First-principles data

C14H12CuN4O4 (P21/c) | r2SCAN+rVV10 shifted to the HSE06 gap | direct absorption edge (α = 1 μm⁻¹): 4.25 eV | computed E_onset − Eg: 0.32 eV | direct absorption edge (α = 10 μm⁻¹): 5.35 eV | absorption coefficient at 589 nm from direct transitions: 0.00 per μm | maximum theoretical PV efficiency for a 0.5-micrometer-thick absorber (direct absorption only): 0.0 %
tetragonal SrLa2MgN (P4/mmm) | r2SCAN+rVV10 | ratio of absorption cross-section to particle volume for a small sphere suspended in water at wavelengths of 400 to 700 nm: 28 μm²/μm³ | ratio of absorption cross-section to particle volume for a small sphere suspended in water at wavelengths of 700 to 1350 nm: 9.8 μm²/μm³
orthorhombic La6ZnIn5 (Cmmm) | r²SCAN | indium 5s occupation number per atom: 1.2 | band center ε_5s − EF of occupied In states: -5.30 eV | indium 5p occupation number per atom: 2.0 | band center ε_5p − EF of occupied In states: -1.38 eV
Rb2CeCuF8 (P-1) | HSE06 | computed lowest direct bandgap: 3.14 eV
monoclinic Tl2V3Br8 (C2/m) | r2SCAN+U+rVV10 | average atomic basin volume of thallium from Bader analysis: 33.2 Å3 | average atomic basin volume of vanadium from Bader analysis: 12.3 Å3 | average atomic basin volume of bromine from Bader analysis: 34.9 Å3
monoclinic RbLiScF5 (C2/c) | r²SCAN | hole effective mass at 8° from the normal to the bc plane: 7.3 m_0 | hole effective mass along the b axis: 37 m_0
tetragonal Hf3FeRu4 (P4/mmm) | r²SCAN | mean atomic volume: 16 Å^3/atom
tetragonal BaPtCuSb2 (P4/nmm) | r²SCAN | absorptive part of the interband relative permittivity at 3 eV: 12 | absorptive part of the interband relative permittivity at 5 eV: 7.4
monoclinic Zr8Sn2Sb (C2/m), 119Sn Mössbauer resonance | r²SCAN | isomer shift at Sn nuclei (CaSnO3 or SnO2 standard): 1.66 mm/s | tin quadrupole splitting Δ: -0.57 mm/s | Vzz(Sn): 6.82 ×10²¹ V/m² | quadrupole asymmetry parameter for tin: 0.03
hexagonal CsTlY2Se4 (P-6m2) | r2SCAN+rVV10 | E above hull: 1 meV atom⁻¹ | atomization energy per atom: 4.65 eV/atom | crystal density: 5.71 g/cm³ | formation enthalpy with spin-orbit coupling: -1.806 eV/atom
triclinic CsRe(H3PO4)(HPO4)2 (P-1) | r²SCAN | mean atomic volume: 13 Å^3/atom
orthorhombic Al2MoO4(SeO3)2 (Pnma) | r²SCAN | aluminum 3p occupation number per atom: 0.7 | centroid of the occupied Al 3p PDOS (E_VBM = 0): -4.49 eV | molybdenum 4d occupation number per atom: 3.4 | centroid of the occupied Mo 4d PDOS (E_VBM = 0): -3.73 eV | selenium 4p occupation number per atom: 2.1 | centroid of the occupied Se 4p PDOS (E_VBM = 0): -4.90 eV
Zr3Ir2PdZnAl2 (Amm2) | r²SCAN | electronic density of states at the Fermi level N(EF): 0.41 per eV per atom
tetragonal La2Pt3CuZn4 (P-4m2) | r²SCAN | mean atomic volume: 19 Å^3/atom
CaCuAl (Pbcm) | r²SCAN | mean atomic volume: 20 Å^3/atom
monoclinic SrGaWO5 (C2/c) | r2SCAN+U | crystal density: 6.43 g/cm³
monoclinic Y2Cu2Al3 (C2/m) | r²SCAN | worst-axis resistivity scaling figure of merit ρ0 × λ: 28.1 ×10⁻¹⁶ Ω m²
C32H28Cl2CuN4 (P-1) | r2SCAN+rVV10 | abs(CQ) for Cl: 26.8 MHz | highest Cl NQR frequency: 13.7 MHz
orthorhombic La2Pr2O4Se3 (Amm2) | r²SCAN | enthalpy of formation: -3.1 eV/atom
tetragonal ZrCuP (I4/mmm) | r²SCAN | shear modulus μ: 74.2 GPa | elastic modulus (E): 191 GPa | Poisson's ratio: 0.29 | crystal density: 6.81 g/cm³ | bulk modulus −V(∂P/∂V): 150 GPa | Ranganathan–Ostoja-Starzewski anisotropy index: 0.64
tetragonal half-doped LSMO (I-42m) | r2SCAN+U | 4d-projected local density of states at the Fermi level per eV per strontium atom: 0.003 | 5d-projected local density of states at the Fermi level per eV per lanthanum atom: 0.006 | 4f-projected local density of states at the Fermi level per eV per lanthanum atom: 0.002 | 3d-projected local density of states at the Fermi level per eV per manganese atom: 0.32 | 2p-projected local density of states at the Fermi level per eV per oxygen atom: 0.066
trigonal LiYCdCl6 (P-31c) | r2SCAN+rVV10 shifted to the HSE06 gap | refractive index perpendicular to the c axis at 589 nm: 1.83 | c-axis refractive index at 589 nm: 1.81
tetragonal PtAu3 (I4/mmm) | r²SCAN | plasma energy: 6.90 eV | root mean square (RMS) electron velocity on the Fermi surface: 10.6 ×10⁵ m/s | ρ·λ: 11.2 ×10⁻¹⁶ Ω m² | ħω_p,min: 6.66 eV | maximum plasma energy ħω_p: 7.34 eV | best-axis ρλ: 9.64 ×10⁻¹⁶ Ω m²
Zr6RhZn (R-3) | r²SCAN | 4d-projected local density of states at the Fermi level per eV per zirconium atom: 1.20 | 4d-projected local density of states at the Fermi level per eV per rhodium atom: 0.43 | 3d-projected local density of states at the Fermi level per eV per zinc atom: 0.030